half-Heusler MgAuSn (F-43m) | DFT (PBE) | formation energy: -0.5 eV/atom